r2SCAN+rVV10 predicts that the band of the B-B stretch of BH2 bonded to B (mixed with the skeletal bend at Si bonded to B and three Si; one mode per cell) at the reacting site after the step Si-H* + B2H6 → Si-B2H5* + H2 on Si(100)-(2×1), with one H on each dimer atom (1.2 nm² cell) (remark: not checked against measurements; the product may have lower forms) has an IR intensity per cell from the dynamic dipole normal to the surface of 0.5 km/mol.